First-principles data

Calculations on Al2Ga7 (space group P-31m, No. 162) with r2SCAN yield an average Bader volume of Ga of 17.9 Å3 and an average Bader volume of Al of 14.9 Å3.
With r2SCAN, we obtain for Ta2Cr4Al3C3 (space group C2/c) an electric field gradient (EFG) Vzz at tantalum nuclei of -2.36 ×10²¹ V/m², a quadrupole asymmetry parameter for tantalum of 0.58, a magnitude of e²qQ/h at the Ta site of 181 MHz and a Ta NQR frequency ν_NQR (highest line) of 37.4 MHz.
With r2SCAN+rVV10, we obtain for Pb2CaRb3Cl9 (space group P-3m1, No. 164) a mh (∥ ab) of 0.78 m0 and a hole effective mass along c of 0.62 m0.
Calculations on Au3AgCa4 (space group Pmm2, No. 25) with r2SCAN yield a N(EF) of 0.61 per eV per atom.
With r2SCAN, we obtain for dipotassium molybdate (K2MoO4) (space group C2/m, No. 12) a hole effective mass at 24° from [101] of 3.2 m0, a hole effective mass at 6° from [10−1] of 3.9 m0 and a m*h,b of 6.2 m0.
Calculations on Bi12GeO20 (space group I23) with r2SCAN yield an electric field gradient (EFG) Vzz at bismuth nuclei of -62.9 ×10²¹ V/m², a quadrupole asymmetry parameter for bismuth of 0.18, a magnitude of e²qQ/h at the Bi site of 641 MHz, a Bi NQR frequency ν_NQR (highest line) of 107 MHz and an electric field gradient (EFG) Vzz at germanium nuclei of 0.00 ×10²¹ V/m².
With r2SCAN+U+rVV10, we obtain for CuKSbI6 (space group C2, No. 5) an average Bader charge of K of 0.88 e, an average Bader charge of Cu of 0.38 e, an average Bader charge of Sb of 1.03 e and an average Bader charge of I of -0.38 e.
Calculations on Ta2YCs3O8 (space group P-3m1, No. 164) with r2SCAN yield a heat of formation of -2.9 eV/atom.
With r2SCAN, we obtain for Mg4YSr3 (space group P4/mmm, No. 123) an average Bader volume of Sr of 25.3 Å3, an average Bader volume of Y of 26.7 Å3 and an average Bader volume of Mg of 43.0 Å3.
Calculations on PtGeS (space group P213, No. 198) with r2SCAN yield an atomic volume of 17 Å³/atom.
With r2SCAN+U, we obtain for MoBiO4 (space group Pnc2, No. 30) an average Bader volume of Bi of 16.8 Å3, an average Bader volume of Mo of 10.3 Å3 and an average Bader volume of O of 12.9 Å3.
With HSE06, we obtain for Ga2Ba3Se6 (space group C2/c, No. 15) a theoretical bandgap of 2.9 eV.
With r2SCAN+U+rVV10, we obtain for RbCoInCl6 (space group C2) a heat of formation of -1.5 eV/atom.
With r2SCAN+rVV10, we obtain for Sn2Cu2Cl7 (space group C2/m, No. 12) an energy above the hull (EAH) of 76 meV/atom, a cohesive energy of the solid of 3.15 eV/atom, a theoretical density of 3.55 g/cc and a formation energy with SOC of -0.927 eV/atom.
Calculations on Cs2S2O3 (space group P21/c, No. 14) with r2SCAN yield an average Bader volume of Cs of 37.3 Å3, an average Bader volume of S of 19.3 Å3 and an average Bader volume of O of 18.4 Å3.
Calculations on Ir3Cu3S8 (space group R-3m, No. 166) with r2SCAN yield a CIELAB lightness of 63, an a* coordinate in CIELAB color space of -1, a CIE 1976 b* coordinate of -2 and a C* of 2.
Calculations on Sn3AlCa4 (space group Pmm2, No. 25) with r2SCAN yield an average Bader charge of Ca of 1.36 e, an average Bader charge of Al of -0.66 e and an average Bader charge of Sn of -1.59 e.
Calculations on LiCsTeI6 (space group P312, No. 149) with r2SCAN+rVV10 yield an occupation n_5p per Cs atom of 6.0, a VBM-referenced center of mass of the occupied Cs 5p partial DOS of -7.37 eV, an occupation n_5s per Te atom of 2.0, a VBM-referenced center of mass of the occupied Te 5s partial DOS of -11.17 eV, an occupation n_5p per Te atom of 3.2 and an occupation n_5p per I atom of 5.4.
With r2SCAN, we obtain for Pd8SbTe2 (space group C2/m) a CIELAB lightness of 79, an a* coordinate in CIELAB color space of -1, a CIE 1976 b* coordinate of 7 and a C* of 7.
Calculations on C8H7BrO3 (space group P21/c, No. 14) with r2SCAN+rVV10 yield an average Bader volume of C of 9.4 Å3, an average Bader volume of H of 5.5 Å3, an average Bader volume of O of 15.8 Å3 and an average Bader volume of Br of 33.7 Å3.
Calculations on Au6Ca2GeSi (space group Pmmn, No. 59) with r2SCAN yield a plasma frequency ωp of 4.22 eV, a square root of the mean-square Fermi velocity of 6.91 ×10⁵ m/s, an interconnect figure of merit ρλ of 21.2 ×10⁻¹⁶ Ω m², an ωp,min of 3.40 eV, a maximum Drude plasma frequency of 4.79 eV and a resistivity–mean free path product along the best axis of 18.5 ×10⁻¹⁶ Ω m².
With r2SCAN, we obtain for ZnFeMg14 (space group P-6m2, No. 187) an average Bader charge of Mg of 0.60 e, an average Bader charge of Fe of -4.22 e and an average Bader charge of Zn of -2.65 e.
Calculations on SnCuYTe3 (space group Cmcm, No. 63) with r2SCAN+rVV10 yield a theoretical change in the smallest direct energy gap per unit volumetric strain of -0.23 eV and a bulk modulus of 45.8 GPa.
Calculations on Pt5Ni6 (space group P1, No. 1) with r2SCAN yield a C45 of -3.8 GPa, a C46 of -4.6 GPa and a C56 of -11.6 GPa.